Computed values

sodium hexafluorotitanate [#150] / r2SCAN meta-GGA / density: 2.80 g/cm³ / energy above competing phases: -52 meV/atom / cohesive energy: 4.81 eV/atom; vs measured: Na2TiF6 (hexagonal, P-3m1): density 2.78 g/cm³
silver antimony selenide [#166] / r²SCAN+rVV10 / density: 6.87 g/cm³ / energy above competing phases: 11 meV/atom / cohesive energy: 3.06 eV/atom; vs measured: density 6.6 g/cm³ (rhombohedral)
chromium germanium telluride [#148] / r²SCAN+rVV10 / density: 5.95 g/cm³ / energy above competing phases: -54 meV/atom / cohesive energy: 3.37 eV/atom; vs measured: density 6.091 g/cm³ (trigonal, 293 K, calculated from X-ray cell)
double perovskite Sr₂CaReO₆ / r2SCAN meta-GGA / density: 6.00 g/cm³ / energy above competing phases: -21 meV/atom / cohesive energy: 5.78 eV/atom / states at Fermi level: 0.12 per eV per atom
K₂MnTe₂ [#72] / DFT (PBE) / density: 3.52 g/cm³ / energy above competing phases: -33 meV/atom / cohesive energy: 2.89 eV/atom
AgAuF₈ [#12] / DFT (PBE) / density: 4.71 g/cm³ / energy above competing phases: 16 meV/atom / cohesive energy: 2.38 eV/atom
CaAlSi [#194] / r2SCAN meta-GGA / density: 2.36 g/cm³ / energy above competing phases: 18 meV/atom / cohesive energy: 3.87 eV/atom / states at Fermi level: 0.34 per eV per atom
MnCrI₄ [#2] / r²SCAN+U / density: 4.73 g/cm³ / energy above competing phases: 9 meV/atom